Crystal, Space group, Case, Theory, Remark, Result
PtAl4Sn, P4/mmm, -, mBEEF, -, formation energy -0.5 eV per atom
Ta5Nb, P4/mmm, -, PBEsol, -, formation energy 0.0 eV per atom
MgMnNi4Au2N2, I4/mmm, -, r2SCAN, not the ground state; without LO-TO splitting, highest zone-center phonon frequency 630 cm⁻¹
ZrSiC2, P3m1, at 7.5 GPa, PET-OMat-S+D3(BJ) (machine-learned potential), -, volume 13 Å³ per atom